When the (0001) surface of Mn3Ni in P63/mmc (7.8 Å film) is calculated with DFT-r2SCAN, the mean distance to the nearest neighbour is 2.314 Å, the distance between the film's outermost nuclei is 5.976 Å and the shortest distance between two atoms is 2.268 Å.